Calculated properties

## IrAlF6 [R-3]
HSE results
calculated band gap E_g: 4.40 eV